Simulation summary

At the B3LYP-D4/C-PCM with no outer waters level, aqueous [Co(NO3)3(H2O)3]⁻ (octahedral, quartet, ligand bound by 3 O; ligand, in any protonation state: nitrate) shows a shortest Co–O bond distance to the ligand of 2.123 Å, a longest bond length from Co to the ligand's O of 2.143 Å, a shortest Co–OH2 bond length of 2.107 Å and a longest Co–water bond distance of 2.121 Å.